DFT results

At the ωB97M-V/SMD//B3LYP-D4 with no outer waters level, [Fe(HCO₃)(OH)(H₂O)₄]+ in water (octahedral, sextet, ligand bound by 1 O, protonated at O; ligand, in any protonation state: carbonate) shows a Wiberg bond index (WBI) for Fe–O(ligand) of 0.32, a Wiberg index W_Fe–OH of 0.68, a lowest Wiberg index between iron and an aqua ligand of 0.18 and a maximum Fe–OH₂ Wiberg bond index of 0.20.

At the ωB97M-V/SMD//B3LYP-D4 with no outer waters level, [Fe(SO₃)(H₂O)₅]+ in water (octahedral, sextet, ligand bound by 1 O; ligand, in any protonation state: sulfite) shows a Wiberg bond index (WBI) for Fe–O(ligand) of 0.61, a lowest Wiberg index between iron and an aqua ligand of 0.17 and a maximum Fe–OH₂ Wiberg bond index of 0.25.